Computed values

Calculations on the B primary knock-on atom (PKA) in BN (boron nitride) [F-43m] (PKA coordinated by 4 N, 184-atom supercell, 0 K, recoil direction [-1 -0.72 0.65], 11° from the direction to a bonded neighbor, impact parameter 0.3 Å with the N atom 1.5 Å ahead, single trajectory, PKA energy 35.7 eV) with DFT (r2SCAN) (remark: not checked against measurements) yield a potential energy over the perfect crystal's (at the trajectory's highest frame) of 26.92 eV. Calculations on the Sb primary knock-on atom (PKA) in AlSb (aluminum antimonide) [F-43m] (PKA bonded to 4 Al, 144-atom supercell, T = 0 K, recoil about 3° off [-1-1-1] and 3° from the direction to a bonded neighbor, impact parameter 0.1 Å with the Al atom 2.7 Å ahead, single trajectory at a PKA energy of 10.9 eV) with PBEsol on r2SCAN geometries (remark: not checked against measurements) yield a potential energy over the perfect crystal's (at the trajectory's highest frame) of 7.43 eV.